Sr8Mg2Au (C2/m) was studied in DFT (r2SCAN), where its magnitude of e²qQ/h at the Au site equals 235 MHz and its highest pure quadrupole resonance frequency of gold equals 127 MHz.